Calculated properties

Q: What does r²SCAN give for Ca2Pd2Zn3 (C2/m)?
A: The g(EF) is 0.44 per eV per atom.

Q: What does r2SCAN+rVV10 give for hexagonal ordered W₀.₅Mo₀.₅Te₁.₅Se₀.₅ (P6̄m2)?
A: The E_above_hull is 34 meV/atom, the energy of cohesion is 4.40 eV/atom, the mass per unit volume is 8.44 g/cm³ and the formation energy per atom including spin-orbit coupling is -0.283 eV/atom.

Task: estimate the r²SCAN result for LaFeNi3Cu (P-6m2).
Answer: magnetisation μ0M 0.49 T and degree of spin polarisation at the Fermi energy -38 %

Task: estimate the r²SCAN result for Ba4HfIr3O12 (R-3m).
Answer: ρ × λ (worst axis) 81.9 ×10⁻¹⁶ Ω m² and current spin polarization -63 %

Q: What does r2SCAN+rVV10 give for orthorhombic Li₂S·5H₂O (Cmcm)?
A: The electron effective mass m* is 0.47 mₑ.

Q: What does r²SCAN give for tetragonal CLa₂NiZn (P4/mmm)?
A: The mean La Bader volume is 23.6 Å^3, the mean Ni Bader volume is 17.8 Å^3, the mean Zn Bader volume is 27.2 Å^3 and the mean C Bader volume is 13.6 Å^3.

Q: What does r2SCAN+rVV10 give for PuCl2F2 (Cmmm)?
A: The shortest Pu–F bond length is 2.03 Å and the shortest Pu–Cl bond length is 2.69 Å.

Task: estimate the r²SCAN result for orthorhombic GeNiP (Pmn2₁).
Answer: formation energy -0.27 eV/atom